Compound  Space group  Method  Remark  Result
Ag2B2Se3S  C2, monoclinic  r2SCAN  signs depend on the cell's orientation  e14 component of the piezoelectric stress tensor -0.14 C/m²; e16 component of the piezoelectric stress tensor -0.12 C/m²; e21 component of the piezoelectric stress tensor -0.27 C/m²; e22 component of the piezoelectric stress tensor -0.05 C/m²; e23 component of the piezoelectric stress tensor 0.20 C/m²; e25 component of the piezoelectric stress tensor 0.07 C/m²
Ba2GeS5  Cm, monoclinic  r2SCAN+rVV10 and r2SCAN  signs depend on the cell's orientation  e11 component of the piezoelectric stress tensor 0.29 C/m²; e12 component of the piezoelectric stress tensor 0.26 C/m²; e13 component of the piezoelectric stress tensor 0.11 C/m²; e15 component of the piezoelectric stress tensor 0.03 C/m²; e24 component of the piezoelectric stress tensor 0.20 C/m²; e26 component of the piezoelectric stress tensor -0.41 C/m²